harmonic transition-state theory on rev-vdW-DF2 gives the reaction NiCp(NO)* → Ni(NO)* + (Cp)* on Ni/Si-terminated NiSi(111) precovered with 4.3 I per nm² (1.16 nm² cell) (remark: this method missed its lab check on clean surfaces' barriers; the layer rearranges into a higher form than its reference, and a lower one may exist; the saddle has no imaginary mode on a rigid slab; DFT didn't follow the whole path; the saddle is mainly another motion than the bond's breaking; may be too fast, as any rise to the separated fragments isn't counted; further bonds break past the saddle) a log10 of the forward rate constant in s⁻¹ (200 °C) of -4.8, a log10 of the forward rate constant in s⁻¹ (300 °C) of -1.7 and a log10 of the forward rate constant in s⁻¹ (400 °C) of 0.4.

r2SCAN+rVV10 predicts that an O atom (in C2H6GaO3; bonded to 2 O) of the adsorbed product of the step O-GaMe2* + O3 → O-GaMe(OOOMe)* (earlier: GaMe3 binds at O-H and loses Me as CH4) on α-cristobalite SiO2(101) with 4.9 single silanols per nm² (coverage 0.61 per nm²) (remark: the product may have lower forms) has a shortest bond length O-O of 1.43 Å, a longest bond length O-O of 1.44 Å and a height above the adsorbate-free surface's top heavy atom of 2.3 Å.

RPBE//rev-vdW-DF2 predicts that IrCp(CO)2 adsorbed on Ir(111) precovered with 1.9 (Cp) per nm² (1.61 nm² cell) (remark: the same calculation in rev-vdW-DF2 missed its lab check on clean surfaces; an adsorbate's ring lies on the surface, and has nearly left its metal; the layer has a lower arrangement that the search missed) has an adsorption energy (negative if bound) of -0.25 eV and a change in adsorption energy from the clean surface (positive if weaker) of 1.12 eV.

r2SCAN-D4/SMD//B3LYP-D4 predicts that the aqueous cleavage of the In-P bond of In(OH)2(H2O)-PH2 (a cluster model of InP) by acid hydrolysis with H3O⁺ (no further explicit waters, etchant at 1 mol/L, hydrolysis) (remark: this method missed its lab check; in ωB97M-V/SMD it lies below a neighboring minimum, so is no barrier from that side; includes the metal's uptake of water; the metal may hold too few waters; with so few waters the separated reactants lie too high, so the etchant seems too reactive) has a Gibbs energy of the second transition state relative to the separated reactants (In-P breaks, 25 °C) of -23.7 kJ/mol.

r2SCAN+rVV10 on rev-vdW-DF2 geometries predicts that an ordered monolayer of the amine C18H39N (R-NH2 → RNH2*, R = octadecyl) on (111) face of bare nickel (3.85 molecules per nm², 1 per cell) (remark: this kind of calculation missed its lab check; such changes were mostly too negative) has a change in work function on coating of -2.73 eV.

ωB97X-D3(BJ) gives gaseous MgCp(SiMe3) (name: (cyclopentadienyl)(trimethylsilyl)magnesium) a Mg-C distance (center to ligand) of 2.328 Å, a Mg-Si distance of 2.555 Å and a Cp-Mg-Si angle of 180 degrees.

r2SCAN on HSE06 geometries gives In on Sn's site next to interstitial H in rutile SnO2 (P42/mnm) (charge +1, spin 1/2, about C1 symmetry, nucleus: Sn with 6 O at 2.05 to 2.08 Å, 4.8 Å from the atom with the most spin) a net spin on the atom (in its Voronoi cell) of 0.000 electrons.

r2SCAN+rVV10 predicts that one NH3 molecule in GeS₂ glass (remark: not checked against measurements; a learned potential made the glass; in some cells one of the path's saddles is unconfirmed, so the barrier may be too low, or a lower path may be missing, or the barrier is only a lower bound for its path, or the top is approximate, as no saddle converged) has a barrier to permeation (highest point of the easiest path through the glass, relative to the free gas, median over 5 cells) of -0.03 eV, a barrier to permeation with zero-point energy (highest point of the easiest path through the glass, relative to the free gas, median over 5 cells) of 0.03 eV, a barrier to diffusion (highest point of the easiest path through the glass, relative to the lowest site, median over 5 cells) of 1.08 eV and a barrier to diffusion with zero-point energy (highest point of the easiest path through the glass, relative to the lowest site, median over 5 cells) of 1.07 eV.